Calculated properties

## BiKO8W2 (space group C2/c, monoclinic)
r²SCAN results
volumetric mass density: 7.46 g cm⁻³
energy relative to the most stable decomposition products: -13 meV atom⁻¹
E_coh: 5.67 eV/atom
expt.: density 7.57 g/cm³ (single crystal)

## Tb4PdZn3 (space group P4/mmm)
r²SCAN results
volumetric mass density: 8.77 g cm⁻³
energy relative to the most stable decomposition products: 1 meV atom⁻¹
D(EF): 0.75 per eV per atom

## AgCuTi4 (space group P4/mmm, tetragonal)
r²SCAN results
volumetric mass density: 6.22 g cm⁻³
energy relative to the most stable decomposition products: 0 meV atom⁻¹
E_coh: 4.33 eV/atom
D(EF): 0.57 per eV per atom

## CeSbSc (space group I4/mmm, tetragonal)
r²SCAN results
volumetric mass density: 6.00 g cm⁻³
E_coh: 4.50 eV/atom

## S24Sc23Se24W (space group P1, triclinic)
r²SCAN results
volumetric mass density: 4.22 g cm⁻³
energy relative to the most stable decomposition products: 100 meV atom⁻¹
E_coh: 4.85 eV/atom
D(EF): 0.00 per eV per atom

## Hg24MoSe32Zn7 (space group C2, monoclinic)
r²SCAN+rVV10 results
volumetric mass density: 7.48 g cm⁻³
energy relative to the most stable decomposition products: 68 meV atom⁻¹
E_coh: 2.24 eV/atom
D(EF): 0.05 per eV per atom

## CaO6W2 (space group Imma, orthorhombic), NSP calculation
HSE results
volumetric mass density: 7.22 g cm⁻³

## TeTi (space group P6_3/mmc, hexagonal)
r²SCAN results
volumetric mass density: 6.29 g cm⁻³
energy relative to the most stable decomposition products: 57 meV atom⁻¹
E_coh: 4.24 eV/atom
D(EF): 0.48 per eV per atom

## Ag2GeHgS2Te2 (space group Fmm2, orthorhombic), NSP calculation
r²SCAN results
volumetric mass density: 6.06 g cm⁻³
E_coh: 2.74 eV/atom
D(EF): 0.007 per eV per atom

## IrO9V3 (space group C2/c, monoclinic)
r²SCAN results
volumetric mass density: 4.07 g cm⁻³
energy relative to the most stable decomposition products: 4 meV atom⁻¹
E_coh: 5.76 eV/atom

## Ag2MgSiTe4 (space group I-42m, tetragonal)
r²SCAN results
volumetric mass density: 5.16 g cm⁻³
energy relative to the most stable decomposition products: 18 meV atom⁻¹
E_coh: 2.98 eV/atom

## rock salt OZn
r²SCAN results
volumetric mass density: 6.95 g cm⁻³
E_coh: 3.69 eV/atom
expt.: density 6.91 g/cm³ (rock salt); OZn (wurtzite, P63mc): cohesive energy 3.76 eV per atom

## GaSiTe (space group P-3m1)
r²SCAN results
volumetric mass density: 4.23 g cm⁻³
energy relative to the most stable decomposition products: 34 meV atom⁻¹
E_coh: 3.52 eV/atom

## As16Be8Sn7Ti (space group I-4, tetragonal)
r²SCANh results
volumetric mass density: 5.10 g cm⁻³
energy relative to the most stable decomposition products: 40 meV atom⁻¹

## Cs2NbSeBr5 (space group I4mm)
r²SCAN+rVV10 results
volumetric mass density: 4.59 g cm⁻³
energy relative to the most stable decomposition products: -1 meV atom⁻¹
E_coh: 3.56 eV/atom

## CaCr2Mg28O32Pd (space group Fmm2, orthorhombic)
HSE results
volumetric mass density: 3.89 g cm⁻³
energy relative to the most stable decomposition products: 93 meV atom⁻¹

## CaSbSc (space group I4/mmm, tetragonal)
GGA-PBEsol results
volumetric mass density: 4.30 g cm⁻³
energy relative to the most stable decomposition products: 9 meV atom⁻¹
D(EF): 0.74 per eV per atom

## CrS2 (space group P-3m1, trigonal)
r²SCAN+rVV10 results
volumetric mass density: 3.73 g cm⁻³
E_coh: 4.06 eV/atom
D(EF): 0.521 per eV per atom

## Zr (space group Fm-3m)
r²SCAN results
volumetric mass density: 6.49 g cm⁻³
E_coh: 5.62 eV/atom
D(EF): 1.431 per eV per atom
expt.: Zr (P63/mmc): cohesive energy 6.25 eV per atom (tabulated as surface binding energy, taken equal to cohesive energy); Zr (hexagonal, P63/mmc): density 6.52 g/cm³ (single crystal, 298 K)

## GaGe2Sb (space group R3m, rhombohedral)
r²SCAN+rVV10 results
volumetric mass density: 5.47 g cm⁻³
energy relative to the most stable decomposition products: 61 meV atom⁻¹
E_coh: 3.53 eV/atom
D(EF): 0.02 per eV per atom

## OSc3Ti (space group Pm-3m, cubic), NSP calculation
r²SCAN+rVV10 results
volumetric mass density: 3.79 g cm⁻³
E_coh: 5.25 eV/atom
D(EF): 1.825 per eV per atom

## PbFCl-type FIPb
r²SCAN+rVV10 results
volumetric mass density: 7.43 g cm⁻³
energy relative to the most stable decomposition products: -15 meV atom⁻¹
E_coh: 3.50 eV/atom

## As2LaP3 (space group P2_1/m, monoclinic)
r²SCAN+rVV10 results
volumetric mass density: 4.82 g cm⁻³
energy relative to the most stable decomposition products: 6 meV atom⁻¹
E_coh: 4.17 eV/atom
D(EF): 0.03 per eV per atom

## AgGaHg2Te4 (space group I-42m, tetragonal)
r²SCAN+rVV10 results
volumetric mass density: 6.96 g cm⁻³
energy relative to the most stable decomposition products: 2 meV atom⁻¹
E_coh: 2.42 eV/atom